Computed values

1. N6TiZr5 (space group P-3m1, No. 164), neutral O in an interstitial position, 36-atom cell: PBEsol+DMFT largest lasting moment of a d shell in the paramagnet 0.099 μB, largest instantaneous moment of a d shell 1.427 μB
2. Sr3GeO (space group Pnma): r²SCAN+D3(BJ)-ATM calculated widest gap near the Fermi level 0.625 eV, calculated gap between filled and empty levels 0.625 eV
3. AlSb2Ti5 (space group I4/mcm, No. 140): PET-OMAD-S (machine-learned potential) bulk modulus 116 GPa
4. In3Sn (space group P4/mmm, No. 123), neutral B in an interstitial position, 32-atom cell: r²SCAN+D3(BJ) density of states within about 0.4 eV of the Fermi level 0.444 states/eV per atom
5. wolframite-type MgMoO4: DFT-PBEsol shear modulus (Hill average) 38.42 GPa, Young's modulus (Hill average) 105.4 GPa, Poisson's ratio (Hill average) 0.372
6. L10 IrV (space group P4/mmm, No. 123): DFT-r2SCAN density of states within about 0.4 eV of the Fermi level 1.016 states/eV per atom
7. Pt7Sn (space group Fm-3m, No. 225): DFT-HSE06 density of states within about 0.4 eV of the Fermi level 0.762 states/eV per atom
8. LaPd2Sn2 (010) (space group C2/m, No. 12), 10.2 Å film: r²SCAN+SOC (remark: doubtful: it includes the strain energy of another functional's geometry) surface energy 1.22 J/m2
9. antiperovskite Ba3SnO (space group Pm-3m), As substituting for O, 1 in 8: BEEF-vdW (remark: doubtful) substitution energy 4.92 eV
10. Mg2Pd2Ga3 (space group C2/m), (001) surface, 12.4 Å film: r²SCAN+SOC work function 4.16 eV
11. Al5Ga2N7 (space group Imm2, No. 44): MACE-MPA-0 (machine-learned potential) shear modulus (Hill average) 111.1 GPa, Young's modulus (Hill average) 278.0 GPa, Poisson's ratio (Hill average) 0.251, Vickers hardness (empirical estimate) 16.78 GPa
12. CeInPd2 (10-10) (space group P63/mmc, No. 194), 8.0 Å film: DFT-PBEsol density of states within about 0.2 eV of the Fermi level 2.374 states/eV per atom, spin polarisation near the Fermi level 63.30 %, largest spin moment on one atom 0.890 μB